Computed values

Q: What does HSE06 on r²SCAN geometries give for a Zn atom (bonded to 4 O at 1.95 to 2.01 Å) in amorphous In-Zn oxide (In:Zn = 1:1) (defect-free, quenched sample 4) (remark: such values missed their lab check; a learned potential made the glass)?
A: The nuclear quadrupole coupling constant C_Q of ⁶⁷Zn is 25.3 MHz.

Task: estimate the transition-state theory on PBE0-D3(BJ) with Lindemann falloff result for the gas-phase reaction Pt(CH3)3Cp → Pt(CH3)Cp + C2H6 (remark: the same calculation in ωB97M-V missed its lab check on main-group rates).
Answer: log10 k(T, p) in s⁻¹ for T = 300 °C, p = 100 Pa, bath gas N2 -4.8

Q: What does r²SCAN+rVV10 give for a Si atom (in SiH; bonded to H, and to O and 3 Ru of the surface; one of 2 alike) of reacted Si2H6 (split into 2 × SiH2 (on O and Ru) and 2 × H (on Ru)) on O(2×2)/Ru(0001) surface with hcp-site O at 1/4 ML coverage (at a coverage of 0.99/nm²) (remark: other products may be lower)?
A: The bond distance R(Si–H) is 1.48 Å, the Si–O(surf) bond length is 1.71 Å, the smallest r(Si–Ru) to a substrate atom is 2.36 Å, the longest Si–Ru bond length to the surface is 2.72 Å and the Δz above the uppermost heavy atom of the adsorbate-free surface is 0.8 Å.

Task: estimate the r²SCAN+rVV10 result for initially bare Cu(111), after adsorbing 9.1 O per nm² (0.66 nm² cell) (remark: a rebuilt layer, which a real surface needn't reach; this method missed its lab check on level shifts).
Answer: WF 4.80 eV and Δφ vs. the unmodified surface -0.14 eV

Q: What does r²SCAN+rVV10 give for a C atom (in C5H9O2; bonded to 3 H and C; one of 3 alike) of reacted tBuCOOH (split into C5H9O2 (on Hf) and H (on O)) on amorphous HfO2 bearing 6.7 OH groups per square nanometer (at a coverage of 0.84/nm²) (remark: one small patch, and a learned potential made the glass; other products may be lower)?
A: The bond distance R(C–H) is 1.09 Å, the C–C bond length is 1.53 Å and the Δz above the uppermost heavy atom of the adsorbate-free surface is 1.5 Å.

Task: estimate the r2SCAN result for an O atom (bonded to 1 In, 1 Ga and 1 Zn; 2.94 Å from the defect) at interstitial H (charge -1; as a hydroxyl; nearest metals Ga at 2.5 Å, Zn at 2.8 Å, In at 2.9 Å, Ga at 3.0 Å and Zn at 3.3 Å) in amorphous multicomponent oxide with In, Ga and Zn cations in a mole ratio of 1:1:2 (remark: such values missed their lab check; a learned potential made the glass; metals trap two of the electrons, and in HSE06 such forms are almost never as stable as charge +1; includes a lasting rearrangement of the glass).
Answer: C_Q(¹⁷O) 5.47 MHz and asymmetry η_Q of the quadrupole coupling tensor 0.45

Task: estimate the r2SCAN result for a Ga atom (bonded to 4 O; 3.01 Å from the defect) at interstitial H (charge -1; as a hydroxyl; nearest metals Ga at 2.3 Å, Ga at 2.4 Å, Ga at 2.4 Å, Ga at 2.9 Å and Ga at 3.0 Å) in amorphous Ga-Zn mixed oxide with a molar Ga-to-Zn ratio of 5:1 (remark: not checked against measurements; a learned potential made the glass; metals trap two of the electrons, and in HSE06 such forms are almost never as stable as charge +1; without the cell's charged background, about 0.2 eV higher per unit of positive charge; with the core hole its sign may differ).
Answer: initial-state gallium 1s core-electron binding energy minus its mean value in the film without defects -0.16 eV and Ga 1s binding energy shift in the initial-state approximation, relative to the same atom without the defect -0.13 eV

Q: What does r²SCAN+rVV10//rev-vdW-DF2 give for the loss of Br from Al(N(CH3)2)3Br* to form Al(N(CH3)2)3* + Br* on the Al3Sc(111) facet with a mixed aluminum–scandium top layer (remark: the same calculation in rev-vdW-DF2 missed its lab check)?
A: The intrinsic activation energy of the surface step, from the adsorbed reactant is 0.59 eV.

Q: What does scalar-relativistic PBE0 give for an isolated pair of neutral He and Br atoms (lowest electronic state found, head-on collision, by centre-of-mass energy) (remark: not checked against measurements)?
A: The internuclear separation at closest approach for E = 1000 eV is 0.237 Å and the internuclear separation at closest approach for E = 3000 eV is 0.1356 Å.

Task: estimate the transition-state theory on HSE06-D3(BJ)//r²SCAN+rVV10 with a ωB97M-V cluster correction result for the reaction SiH4(g) → SiH3* + H* (dissociative adsorption) at the two atoms of one dimer (bare Si and bare Si) on Si(001)-(2×1):Br surface, apart from the reacting sites (2.36 nm² supercell) (remark: r2SCAN+rVV10 missed its lab check on barriers).
Answer: log10 of the reaction rate per free site in s⁻¹ from the gas at 1 Torr and 400 °C 4.1, log10 of the reaction rate per free site in s⁻¹ from the gas at 1 Torr and 600 °C 3.8, log10 of the reaction rate per free site in s⁻¹ from the gas at 1 Torr and 800 °C 3.7, log10 of the reaction rate per free site in s⁻¹ from the gas at 1 Torr and 1000 °C 3.6, log10 k (s⁻¹) for barrier crossing from the adsorbed state, 400 °C 9.7 and log10 k (s⁻¹) for barrier crossing from the adsorbed state, 600 °C 10.3

Q: What does rev-vdW-DF2//r²SCAN+rVV10 give for the reaction O-H* + Zr(NMe2)4 → O-Zr(NMe2)3* + HNMe2 (first ligand exchange) on hydroxylated (0001) surface of α-Al2O3 with a bridging OH density of 15.3 nm⁻² (1.37 nm² supercell) (remark: not checked against measurements)?
A: The adsorption energy before reaction, E(adsorbed) − E(separated) is -1.12 eV, the energy of the separated products relative to the separated reactants is -1.88 eV and the energy of the adsorbed products relative to the separated reactants, before desorption is -1.63 eV.

Task: estimate the scalar-relativistic r²SCAN result for an isolated neutral V–Lu atom pair (lowest state identified, spin-unrestricted SCF).
Answer: N↑ − N↓ at 1.8 Å separation 2 and N↑ − N↓ at 2.2 Å separation 6

Q: What does rev-vdW-DF2 with spin-orbit coupling give for bilayer HfSe2 (antiparallel, AbC AcB stacking) (under +4% biaxial strain, stacking listed bottom to top, anions in uppercase) (remark: not checked against measurements)?
A: The avg. ESP at upper-layer atoms minus avg. ESP at lower-layer atoms is 37.2 mV.

Q: What does HSE06 give for a Cu interstitial in alpha-quartz SiO2 (space group P3221) (overall spin moment 1 μB when the defect charge is 0, 0 μB when it is -1, metastable arrangement when it is -1) (remark: one charge is never the lowest (negative U))?
A: The ΔQ (0/-1) is 3.48 amu^½ Å and the ΔR_max between charge states 0 and -1 is 0.28 Å.

Q: What does CCSD(T)//ωB97X-D3(BJ) give for the YH2 + OH dissociation channel of the isolated YH2(OH) molecule (remark: not checked against measurements)?
A: The dissociation energy at 0 K is 5.72 eV.

Task: estimate the HSE06 on r²SCAN geometries result for a Zn atom (bonded to 4 O; 3.64 Å from the defect) at interstitial H (charge +1; as a hydroxyl; nearest metals Zn at 2.4 Å, Zn at 2.5 Å, Zn at 2.5 Å, Zn at 2.6 Å and Zn at 2.7 Å) in amorphous In-Zn mixed oxide with a molar In-to-Zn ratio of 1:5 (remark: such values missed their lab check; a learned potential made the glass; includes a lasting rearrangement of the glass).
Answer: nuclear quadrupole coupling constant C_Q of ⁶⁷Zn 25.4 MHz

Task: estimate the a collision-limit estimate on ωB97M-V//PBE0-D3(BJ) result for the gas-phase reaction ZnMe(NEtMe) → ZnMe + NEtMe (remark: not checked against measurements).
Answer: log10 of the upper limit to the high-pressure-limit rate constant (s⁻¹) at 200 °C -13.8, log10 of the upper limit to the high-pressure-limit rate constant (s⁻¹) at 300 °C -8.1 and log10 of the upper limit to the high-pressure-limit rate constant (s⁻¹) at 400 °C -4.2

Task: estimate the harmonic transition-state theory on r²SCAN+rVV10//rev-vdW-DF2 result for the dissociation of adsorbed Al(CH3)2ClF into adsorbed Al(CH3)2Cl and F on the Al/Rh-terminated RhAl(110) surface (remark: the same calculation in rev-vdW-DF2 missed its lab check on barriers; only an estimate, as no saddle converged).
Answer: log10 of the rate constant of the forward reaction in s⁻¹ at 200 °C 2.1, log10 of the rate constant of the forward reaction in s⁻¹ at 300 °C 3.8, log10 of the rate constant of the forward reaction in s⁻¹ at 400 °C 5.0 and log10 of the backward rate constant in site⁻¹ s⁻¹ at 300 °C and unit coverages 7.7

Task: estimate the DD-PBE0 on HSE06 geometries result for the complex formed by a vacancy on the Ge sublattice and a F interstitial in zinc-blende SiGe (space group F-43m) (an ordered alloy, charge -1, spin 1, about Cs symmetry, nucleus: Si with 1 F at 1.63 Å and 3 Si at 2.34 Å, part of the defect, 4.12 Å from the atom with the most spin) (remark: the isotropic part lacks core polarization).
Answer: isotropic HFCC of ²⁹Si -0.55 MHz and ²⁹Si anisotropic hyperfine parameter b (with A∥ = a + 2b) 0.25 MHz

Task: estimate the LAK on r²SCAN geometries result for an O atom (bonded to 1 In, 1 Ga and 2 Zn at 1.87 to 2.13 Å) in amorphous multicomponent oxide with In, Ga and Zn cations in a mole ratio of 2:1:1 (pristine, quenched model 6) (remark: such values missed their lab check; a learned potential made the glass).
Answer: C_Q(¹⁷O) 2.41 MHz

Task: estimate the r2SCAN result for a Ga atom (bonded to 4 O; 3.17 Å from the defect) at interstitial H (charge -1; as H on metal; nearest metals In at 1.9 Å, In at 1.9 Å, Ga at 3.2 Å, Ga at 3.2 Å and Zn at 3.3 Å) in InGaZnO4 (amorphous, low density, 4.75 g/cm³) (remark: not checked against measurements; a learned potential made the glass; usually not the lowest form at this charge; includes a lasting rearrangement of the glass; without the cell's charged background, about 0.2 eV higher per unit of positive charge; with the core hole its sign may differ).
Answer: initial-state gallium 1s core-electron binding energy minus its mean value in the film without defects -0.17 eV and Ga 1s binding energy shift in the initial-state approximation, relative to the same atom without the defect -0.07 eV

Q: What does HSE06 ΔSCF give for the mean line of the regular Si atoms inside the Si in a stack of (001)Si/Si4O5N2 structure (remark: one small model of the interface)?
A: The binding-energy separation between the Si 2p core level and the VBM of Si (calibrated with one measured line) is 99.16 eV.

Task: estimate the r²SCAN+rVV10 result for the reaction Mg(en)* + 2 Cl* → Mg vacancy + MgCl2(en)(g) (en = ethylenediamine) at a top Mg atom (originally bonded to 5 Cl) on MgCl2 surface with (10-14) orientation (1.56 nm² supercell) (remark: not checked against measurements).
Answer: E_des of the etch product 3.00 eV

Q: What does PBEsol on rescaled r²SCAN geometries give for a free-standing 1.06 nm diameter [100] nanowire of tetragonal MoSi2 (space group I4/mmm) (longitudinal transport at 300 K, one 21-atom Mo7Si14 unit per period) (remark: not checked against measurements; functionals differ widely on its moments; its moments gain little, and may vanish with more k-points)?
A: The conductance in the ballistic limit is 5.92 G₀, the specific ballistic conductance G_b/A is 0.526 ×10¹⁵ S/m², the ballistic conductance per unit area relative to bulk is 4.47 and the ratio of electrical conductivity to that of the bulk for a common constant relaxation time is 2.65.

Q: What does r2SCAN give for vacancy-mediated Ir diffusion in cubic Rh (space group Fm-3m) (substituting for Rh, as a complex with a vacant Rh site)?
A: The Bader charge of Ir in the lowest-energy configuration is -0.17 e, the magnetic moment of Ir in the lowest-energy state is 0.0 μ_B, the ground-state relaxation volume is -4.5 Å3 and the d_min(Ir-Rh) in the lowest-energy configuration is 2.67 Å.

Q: What does ωB97M-V//ωB97X-D3(BJ) give for gaseous P2 (name: diphosphorus)?
A: The P 3p character of the excess-electron orbital in the relaxed anion is 96 %, the fraction of the excess-electron orbital not spanned by the occupied free-atom shells at the anion equilibrium geometry is 4 % and the rms radius of the anion orbital holding the extra electron after geometry relaxation is 2.1 Å.

Q: What does ωB97M-V//ωB97X-D3(BJ) give for gaseous HfCl3Br (name: bromotrichlorohafnium) (remark: not checked against measurements)?
A: The vertical ionization energy is 11.28 eV, the adiabatic ionization energy is 10.88 eV, the EA_vert is 0.69 eV, the EA_ad is 1.23 eV and the anion vertical electron detachment energy (VEDE) is 2.33 eV.

Q: What does r²SCAN+rVV10//rev-vdW-DF2 give for the (110) surface of RhSi (space group Pnma) (outer planes as cut: Rh2/Si/Si/Rh2 at depths of 0.0/0.5/0.9/1.4 Å, axes: 5.6 × 3.1 × 6.4 Å) (remark: not checked against measurements)?
A: The surface energy σ (at mid-range chemical potentials) is 2.53 J/m².

Task: estimate the r²SCAN ΔSCF on r²SCAN+rVV10 geometries result for an O atom (bonded to H and C, and to Si of the surface; donating an H bond to O) of intact adsorbed acetylacetone (enol) on bare NiSi(010), in the setting Pnma, whose b is the shortest axis (coverage 0.89 per nm²) (remark: not checked against measurements; the thin slab distorts; the surface is metastable, as it has a lower form).
Answer: core-level O 1s binding-energy shift (relative to O bonded to H and C in gaseous Hacac, after adding the adsorbate-free surface's work function) -0.60 eV, initial-state part of the O 1s shift (relative to O bonded to H and C in gaseous Hacac, after adding the adsorbate-free surface's work function) 2.11 eV and final-state (screening) part of the O 1s shift (relative to O bonded to H and C in gaseous Hacac, after adding the adsorbate-free surface's work function) -2.71 eV

Q: What does r²SCAN + Landauer transport give for the extrinsic stacking fault on (1 1 1) with displacement vector 1/6[1 1 -2] on each of two planes in fcc Ir (remark: this method missed its lab check)?
A: The area-specific resistance is 0.107 fΩ m², the mean electron reflectance is 16.9 % and the conductance per area from the Landauer formula is 1.577 ×10¹⁵ S/m².

Q: What does DLPNO-CCSD(T)/CBS//B3LYP-D4 plus ωB97M-V/SMD solvation with no outer waters give for the reaction [Hf(O2)(OH)4(H2O)]²⁻ + H2O2 ⇌ [Hf(HO2)(O2)(OH)3(H2O)]²⁻ + H2O in aqueous solution (ligand, in any protonation state: peroxide) (remark: not checked against measurements, and ωB97M-V/SMD's mean absolute error on binding constants is 8.1 log units)?
A: The log K at 25 °C is 2.6.

Q: What does r²SCAN+rVV10 give for cerium-doped tetragonal-phase Hf0.5Zr0.5O2 (P42/nmc), doping level 6.25% of cation sites (epitaxially strained to the (001) plane of the polar phase at -3% biaxial strain, in its own lowest-energy orientation, single Hf15Zr15Ce2O64 SQS) (remark: this method missed its lab check)?
A: The ε_r^S (static, mean) is 44.6, the out-of-plane static permittivity at constant strain, with the four-fold axis perpendicular to the film is 18.5, the smallest principal component of the clamped static dielectric tensor is 18.5, the intermediate principal static dielectric constant (strain-clamped) is 50.1 and the largest principal static ε_r at constant strain is 65.0.